First-principles data

r²SCAN+rVV10 predicts that initially bare Au(100), after adsorbing 8.9 Br per nm² (1.34 nm² cell) (remark: a rebuilt layer, which a real surface needn't reach; from a provisional projection) has a mean Br-Au ICOHP (added Br bonded to 2 Au) of -1.66 eV and a mean Br-Au bond order ICOBI (added Br bonded to 2 Au) of 0.30.